Simulation summary

Within r²SCAN-L, LaYCo (Immm) (remark: doubtful: the average over energy may be far from the value at the Fermi level itself, and can even change the other way) is found to have a density of states within about 0.2 eV of the Fermi level of 0.947 states/eV per atom. Zr2AuAg (Cmmm) was studied in LDA, where its density of states within about 0.2 eV of the Fermi level equals 1.034 states/eV per atom and its mean Fermi velocity equals 4.974 10⁵ m/s. Ti3Zn (#139) was studied in r²SCAN, where its density of states within about 0.2 eV of the Fermi level equals 0.965 states/eV per atom, its mean Fermi velocity equals 2.114 10⁵ m/s, its Drude plasma energy (mean over directions) equals 2.912 eV, its Drude plasma energy (in the basal plane) equals 2.939 eV, its Drude plasma energy (along c) equals 2.857 eV and its resistivity times mean free path, ρλ (mean over directions) equals 15.45 10⁻¹⁶ Ω m². Within r²SCAN+SOC, Ag5Ni (#65) (+1.5% (001) biaxial strain) is found to have a density of states within about 0.2 eV of the Fermi level of 0.354 states/eV per atom. Al2CuNi (#8) was studied in optB86b-vdW, where its density of states within about 0.2 eV of the Fermi level equals 0.231 states/eV per atom and its mean Fermi velocity equals 8.383 10⁵ m/s. Within TM, CaInN (P4/nmm) (on the lattice of SrInN) is found to have a density of states within about 0.2 eV of the Fermi level of 0.149 states/eV per atom. Within r²SCAN, Ge5Mg (#189) is found to have a density of states within about 0.2 eV of the Fermi level of 0.415 states/eV per atom. Co2LaSi2Zr (#164) (-1% (0001) biaxial strain) was studied in HSE12s+SOC, where its density of states within about 0.2 eV of the Fermi level equals 0.425 states/eV per atom, its energy relative to the unstrained cell equals 2.463 meV/atom and its mean in-plane stress, positive in tension equals -2.227 GPa. Within PBEsol, MoPd3Ti4 (#123) is found to have a density of states within about 0.2 eV of the Fermi level of 1.177 states/eV per atom, a shear modulus (Hill average) of 31.72 GPa, a Young's modulus (Hill average) of 89.73 GPa, an elastic constant C11 of 212.9 GPa, an elastic constant C12 of 169.2 GPa and an elastic constant C13 of 144.3 GPa. CaInLa2 (#123) was studied in LDA, where its density of states within about 0.2 eV of the Fermi level equals 1.411 states/eV per atom and its mean Fermi velocity equals 2.545 10⁵ m/s. ScSnN (P-6m2) was studied in TPSS, where its density of states within about 0.2 eV of the Fermi level equals 0.279 states/eV per atom. HfS2SnTe2 (#156) was studied in PBEsol+SOC, where its density of states within about 0.2 eV of the Fermi level equals 0.242 states/eV per atom.